Simulation summary

CsSe3Sn in P-1, triclinic | PET-MAD-S 1.6+D3(BJ) (machine-learned potential) | volume 34.5 Å3/atom
ordered CuIn0.5Al0.5Se0.5S1.5 in P1, triclinic | DFT (r2SCAN) | electron band mass 0.17 m_e
lithium rubidium sulfate in F-43m, cubic | DFT (r2SCAN) | electron band mass 0.61 m_e
CuPbSeTe in Amm2, orthorhombic | r2SCAN+rVV10 | formation energy from the elements -0.20 eV/atom